{"compound": "NiNb₃Se₆", "space_group": "P6₃22, #182", "method": "DFT-PBEsol", "remark": "not the ground state", "magnetic moment [μB per atom]": 0.1}
{"compound": "MnCoFe₂", "space_group": "P4/mmm, #123", "method": "DFT-PBE", "magnetic moment [μB per atom]": 0.0}
{"compound": "CoMnF₄", "space_group": "Cmm2, #35", "system": "[010] axis strained uniaxially by +1.6%", "method": "revPBE", "magnetic moment [μB per atom]": 0.0}
{"compound": "V₂NiSr₃O₉", "space_group": "P-3m1, #164", "method": "PBE+U", "magnetic moment [μB per atom]": 0.1}
{"compound": "NiCoMn", "space_group": "P3m1, #156", "system": "+3% biaxial strain parallel to (0001)", "method": "WC", "magnetic moment [μB per atom]": 0.4}
{"compound": "Bi₂VSr", "space_group": "I4/mmm, #139", "system": "-0.5% biaxial strain parallel to (001)", "method": "DFT-PBEsol", "magnetic moment [μB per atom]": 0.7}
{"compound": "GeVCSn", "space_group": "P3m1, #156", "system": "at the lattice parameters of GeSiCSn", "method": "DFT-PBEsol", "magnetic moment [μB per atom]": 0.1}
{"compound": "Mn₆Na₃O₁₃", "space_group": "C2/m, #12", "method": "PBE+U", "magnetic moment [μB per atom]": 0.9}